Crystal & Functional & Remark & Harmonic free energy of adsorption at 10 Pa (200 °C) [eV] & Harmonic free energy of adsorption at 10 Pa (300 °C) [eV] & Harmonic free energy of adsorption at 10 Pa (400 °C) [eV] \\
\hline
Mo(C6H6)2 adsorbed on Si-terminated tetragonal MoSi2(112) & rev-vdW-DF2 & this method missed its lab check on binding energies & 0.27 & 0.53 & 0.79 \\
CH3CH2CHCH2 adsorbed on Rh(211) & optB88-vdW//rev-vdW-DF2 & the same calculation in rev-vdW-DF2 missed its lab check on binding energies & -0.44 & -0.17 & 0.10 \\
MoCp2Cl2 adsorbed on Mo(110) & RPBE//rev-vdW-DF2 & the same calculation in rev-vdW-DF2 missed its lab check on binding energies; some starts fell apart, so it may be short-lived & 0.27 & 0.55 & 0.83 \\
Ti(N(CH3)2)4 adsorbed on Si-terminated C54-TiSi2(111) & optB88-vdW//rev-vdW-DF2 & the same calculation in rev-vdW-DF2 missed its lab check on binding energies & -0.08 & 0.29 & 0.66 \\
SiCl3OC(CH3)(CHC(CH3)(O)) adsorbed on Ru/Si-terminated CsCl-type RuSi(110) & optB88-vdW//rev-vdW-DF2 & the same calculation in rev-vdW-DF2 missed its lab check on binding energies; a lower, chelated state may have been missed & 0.21 & 0.53 & 0.85 \\
CuF on the (111) surface of copper & r2SCAN+rVV10//rev-vdW-DF2 & the same calculation in rev-vdW-DF2 missed its lab check on binding energies & -1.75 & -1.52 & -1.29 \\
CF4 adsorbed on Ru(0001) & r2SCAN+rVV10//rev-vdW-DF2 & the same calculation in rev-vdW-DF2 missed its lab check on binding energies & 0.82 & 1.02 & 1.22 \\
CH$_{3}$CHNCH$_{3}$ adsorbed on the Ni/Si-terminated NiSi(111) surface & r2SCAN+rVV10//rev-vdW-DF2 & the same calculation in rev-vdW-DF2 missed its lab check on binding energies & -1.07 & -0.77 & -0.49 \\